Computed values

a collision-limit estimate on r2SCAN-D4//PBE0-D3(BJ) predicts that the gas-phase reaction Zr(NMe2)3(NEtMe) → Zr(NMe2)3 + NEtMe (remark: not checked against measurements) has a log10 of an upper bound on the high-pressure rate constant in s⁻¹ (200 °C) of -17.9, a log10 of an upper bound on the high-pressure rate constant in s⁻¹ (300 °C) of -11.4 and a log10 of an upper bound on the high-pressure rate constant in s⁻¹ (400 °C) of -6.8.
r2SCAN+rVV10 predicts that a bilayer of WSSe (Se-W-S from the bottom) on WSSe (S-W-Se from the bottom) sliding from AbA BcB to AbA CaC stacking (site order: bottom to top, uppercase = anion) (remark: this method missed its lab check) has a width of a shear domain wall (Frenkel-Kontorova model) of 4.74 nm.
transition-state theory on rev-vdW-DF2//r2SCAN+rVV10 predicts that the ligand transfer F* + BCl3 → Cl* + BFCl2, which hands Cl to a top Zr atom (originally bonded to 5 F and 3 O; already with 2 Cl in place of as many F) on fluorinated (-111) surface of monoclinic ZrO2 with 18.0 F atoms per nm² (surface unit cell of 1.33 nm²) (remark: r2SCAN+rVV10 missed its lab check on barriers; a surface atom is also pulled from its site; the starting surface has a lower form; the surface is metastable, as it has a lower form) has a log10 of the rate of crossing the barrier in s⁻¹ (from the gas at 1 Torr, per free site, 150 °C) of -5.1, a log10 of the rate of crossing the barrier in s⁻¹ (from the gas at 1 Torr, per free site, 250 °C) of -4.0, a log10 of the rate of crossing the barrier in s⁻¹ (from the gas at 1 Torr, per free site, 350 °C) of -3.2, a log10 of the rate constant of crossing the barrier in s⁻¹ (from the adsorbed state, 150 °C) of 1.8, a log10 of the rate constant of crossing the barrier in s⁻¹ (from the adsorbed state, 250 °C) of 3.6 and a log10 of the rate constant of crossing the barrier in s⁻¹ (from the adsorbed state, 350 °C) of 4.8.
RPBE on rescaled r2SCAN geometries gives Ru2Si [Pnma] a bulk density of states at the Fermi level of 0.802 states/(eV atom).
ωB97M-V//ωB97X-D3(BJ) gives gaseous BF(NH2)2 (name: diaminofluoroborane) a vertical ionization energy of 9.78 eV.
rev-vdW-DF2//r2SCAN+rVV10 predicts that the reaction HfCl4 → HfCl3* + Cl* at a full inhibitor layer of aniline (bound by aniline + OH* → C6H6N* + H2O; 4.2 per nm²) on a-HfO2 with a surface OH coverage of 6.7 per nm² (1.19 nm² surface unit cell) (remark: not checked against measurements; an unconfirmed saddle; one patch of a glass that a learned potential made; other bonds change too) has a transition-state energy (relative to the separated reactants) of 1.56 eV, an activation barrier (from the adsorbed state) of 2.00 eV and a shift of the transition-state energy by the inhibitor (inhibited less uninhibited surface, each at its best site) of 3.32 eV.
r2SCAN meta-GGA gives the (Hf_In–O_i) defect complex in bixbyite In2O3 [Ia-3] (charge +1, C1 symmetry, local vibrational mode: the highest of 2, mainly a stretch of O-O) (remark: its lab check passed, but had no case like this) an isotope shift of the harmonic wavenumber (¹⁸O in place of ¹⁶O at the defect's O) of -24.7 cm-1 and an isotope shift of the harmonic wavenumber (¹⁸O in place of ¹⁶O at an O 1.48 Å from the defect's O) of -25.6 cm-1.
GGA-PBEsol gives wurtzite ZnO with Li on 25% of the cation sites and In on 25% of the cation sites (stress-free, one quasi-random Zn24Li12In12O48 cell) (remark: not checked against measurements; the gap is narrow, which makes responses unsure) a static permittivity perpendicular to c (at fixed strain) of 11.42 and a static permittivity along c (at fixed strain) of 15.05.